First-principles data

Crystal; Symmetry; Theory; Remark; Magnitude of the RPA energy difference between FM and the most stable non-FM spin configuration [meV per magnetic atom]
As1 Bi1 Mn1 O5; P1̄, No. 2; derived from the RPA on the spins' coupling (on r2SCAN+U's orbitals); too small to rank the orders; 2
LiNiSnO₄ (lithium nickel tin oxide); Imma, No. 74; derived from the RPA on the spins' coupling (on r2SCAN+U's orbitals); -; 11
BaMn₂F₆ (barium manganese fluoride); P3̄1m, No. 162; derived from the RPA on the spins' coupling (on r2SCAN+U's orbitals); too small to rank the orders; 0.1